DFT results

crystal; symmetry; case; theory; formation energy E_f [eV]
cubic Ti3W; Fm-3m; neutral vacancy on the W sublattice, in the tungsten-rich limit; r²SCAN; 1.92
CaPtAs; I41md; neutral Pt vacancy, site 4a at 0 0 0.53, Pt-rich; r²SCAN; 1.22
rhombohedral Ca3IrO6; R-3; neutral vacancy on the O sublattice, 18f site at (0.03, 0.19, 0.4), O-rich conditions; r²SCAN; 3.40
orthorhombic BaTi2O5 (BT2); Pnma; neutral vacancy on the O sublattice, 4c site (0.1, 0.25, 0.92), under O-rich conditions; r²SCAN; 5.64
triclinic BaCoP2O7; P-1; neutral vacancy on the P sublattice, 2i site at (0.29, 0.69, 0.9), P-rich conditions; r2SCAN+U; 11.30
2H-SiC; P63mc; neutral Si vacancy, Si-rich; r²SCAN; 7.64
tetragonal AgMn2InTe4; I-42m; neutral vacancy on the In sublattice, in the indium-rich limit; r2SCAN+rVV10; 3.45
MnGe; P213; neutral Mn vacancy, Mn-rich; r²SCAN; 0.93
orthorhombic MgHg2Se2S; Cmc2_1; neutral vacancy on the Mg sublattice, in the magnesium-rich limit; r2SCAN+rVV10; 4.53
η-AuSn4; Ccce; neutral vacancy on the Au sublattice, in the gold-rich limit; r²SCAN; 0.95
tetragonal tungsten monoboride; -; neutral vacancy on the W sublattice, in the tungsten-rich limit; r²SCAN; 1.26
rhombohedral ZrFe6Ge4; R-3m; neutral vacancy on the Ge sublattice, 6c site (0, 0, 0.13), under Ge-rich conditions; r²SCAN; 1.69